ThCu5Sn (Pnma) / r²SCAN / Th 6d electron count per atom (filled states) 3.2 / mean energy of the filled thorium 6d states measured from the Fermi level -3.19 eV / Th 5f electron count per atom (filled states) 0.6 / mean energy of the filled thorium 5f states measured from the Fermi level -2.28 eV / Cu 3d electron count per atom (filled states) 9.7 / mean energy of the filled copper 3d states measured from the Fermi level -3.38 eV
Sr3Zn3Ge2 (No. 63) / r²SCAN / Zn 3d electron count per atom (filled states) 10 / mean energy of the filled zinc 3d states measured from the Fermi level -7.34 eV / Ge 4s electron count per atom (filled states) 1.7 / mean energy of the filled germanium 4s states measured from the Fermi level -8.16 eV / Ge 4p electron count per atom (filled states) 4.2 / mean energy of the filled germanium 4p states measured from the Fermi level -1.89 eV